* TiV$_{2}$MoO$_{10}$ (No. 4): r2SCAN+U energy above the convex hull of competing phases 8 meV per atom
* Al3ErIr2 (P6/mmm): r²SCAN energy above the convex hull of competing phases 43 meV per atom, electronic DOS g(E$_{F}$) 0.48 per eV per atom
* Ba$_{2}$Ge$_{3}$Si (No. 62): r2SCAN+rVV10 energy above the convex hull of competing phases 11 meV per atom, atomization energy per atom 4.16 eV/atom
* Bi$_{4}$AuMo$_{2}$ReO$_{16}$ (No. 3): r²SCAN (remark: with spin-orbit coupling) energy above the convex hull of competing phases 42 meV per atom